Simulation summary

wurtzite ZnS in P63mc, interstitial Zn; DD-RSH-CAM (remark: further charges may be stable); transition level ε(2+/+) measured from the VBM: 2.54 eV; transition level ε(2+/+) measured down from the CBM: 1.61 eV; transition level ε(+/0) measured from the VBM: 3.03 eV; transition level ε(+/0) measured down from the CBM: 1.12 eV
YxPr1−xVO3 (x = 0.75) in Pnma, randomly substituted solid solution; r2SCAN+U; formation enthalpy: -3.25 eV per atom
C12H8CdN8S2 in P-1; r2SCAN+rVV10; layer exfoliation energy: 20.0 meV Å⁻²; exfoliation energy: 43 meV/atom; ionization potential of the 2D sheet: 5.87 eV; single-layer electron affinity: 3.10 eV
Cr2AlC MAX phase in P63/mmc, dilute N solute on C's site; r²SCAN (remark: with a chemical potential of -0.06 eV for the replaced atom); impurity solution energy relative to its pure element: -1.26 eV
β-Ga2O3, Be–Ca complex (Be_Ga–Ca_Ga); HSE (remark: the host may rearrange around Be_Ga–Ca_Ga(+1)); total spin moment for q = +1: 1 Bohr magnetons
trigonal ordered W0.5Mo0.5Se2 in P-3m1, (0001) slab, outermost layer Se, subsurface W, Se, Se and Mo; r2SCAN+rVV10; E_surf: 0.20 J m-2
monoclinic TiAs2O7 in C2/c, interstitial H atom; r2SCAN with HSE06 band edges; photoluminescence linewidth at 300 K for recombination of a valence-band hole with the defect in charge state 0: 0.66 eV
orthorhombic rubidium selenide Rb2Se5 in P2_12_12_1, (100) slab, outermost layer half a plane of Se, subsurface Rb, from the bulk band edges; r2SCAN+rVV10; valence band maximum below the vacuum level: 4.59 eV
cubic titanium molybdenum nitride TiMo3N4 in Pm-3m, (110) slab, outermost layer half a plane of Mo2N2, subsurface TiMoN2; r²SCAN; vacuum work function: 3.85 eV
antifluorite Mg2Sn, Al on the Mg site, in the growth that favours it most; r2SCAN with HSE06 band edges; defect formation energy ΔHD,q (q = +1, EF = EV): 0.59 eV; defect formation energy ΔHD,q (q = 0, EF = EV): 0.78 eV
trigonal CaAs2O6 in P-31m, interstitial H atom; r2SCAN with HSE06 band edges (remark: further charges may be stable); zero-phonon line for hole capture in charge state -1: 4.64 eV; relaxation energy for hole capture in charge state -1: 1.35 eV; average vibrational quantum for hole capture by a center of charge -1: 63 meV; lower-bound estimate of the Huang–Rhys parameter S for hole trapping in charge state -1: 21.5; classical energy barrier for hole capture by multiphonon emission at charge -1: 2.01 eV; luminescence peak if a centre of charge -1 captures a hole radiatively: 3.29 eV
anatase TiO2, O vacancy; DD-RSH-CAM (remark: further charges may be stable); transition level ε(2+/0) measured from the VBM: 4.47 eV; transition level ε(2+/0) measured down from the CBM: 0.17 eV